DFT results

Cd$_2$PCl$_2$ [P2$_1$/c] was studied in r²SCAN (remark: without LO-TO splitting), where its highest zone-center phonon frequency equals 474 cm⁻¹.
Mn$_2$P$_2$S$_7$ [C2] was studied in r²SCAN (remark: without LO-TO splitting), where its highest zone-center phonon frequency equals 601 cm⁻¹.
ordered Sr$_{0.5}$Ca$_{0.5}$S [P4/nmm] was studied in r2SCAN+rVV10 (remark: without LO-TO splitting), where its highest zone-center phonon frequency equals 291 cm⁻¹.
Within r2SCAN+rVV10, cesium sulfide [P6$_3$/mmc] (remark: has imaginary modes; without LO-TO splitting) is found to have a highest zone-center phonon frequency of 159 cm⁻¹.
Cu4PtO5 [P2/m] was studied in r²SCAN (remark: without LO-TO splitting), where its highest zone-center phonon frequency equals 652 cm⁻¹.
τ4-FeAl$_3$Si$_2$ [Pbcn] was studied in r²SCAN (remark: without LO-TO splitting), where its highest zone-center phonon frequency equals 490 cm⁻¹.
Within r2SCAN+U, CuCo$_3$(PO$_4$)$_4$ [Pm] (remark: without LO-TO splitting) is found to have a highest zone-center phonon frequency of 1157 cm⁻¹.
Within r²SCAN, beta-potassium tetrafluoroargentate(II) (remark: without LO-TO splitting) is found to have a highest zone-center phonon frequency of 438 cm⁻¹.